First-principles data

When rock-salt GeS [Fm-3m] is calculated with PW91, the shear modulus (Hill average) is 48.43 GPa, the Young's modulus (Hill average) is 116.4 GPa, the elastic constant C11 is 171.1 GPa, the elastic constant C12 is 12.01 GPa, the elastic constant C44 is 34.35 GPa and the Poisson's ratio (Hill average) is 0.202.
We ran MACE-MPA-0 (machine-learned potential) on cubic VRuSi [F-43m] and found that its volume is 15.9 Å³/atom.
When Cs2FBr [R-3m] (on the lattice of Cs2FCl) is calculated with DFT-PBE, the lowest optical phonon at the zone centre (negative if imaginary) is 49.30 cm⁻¹.
When Cd3ZnSe4 [Pm] (+1.6% uniaxial strain along [100]) is calculated with HSE06@PBE, the calculated band gap is 1.43 eV.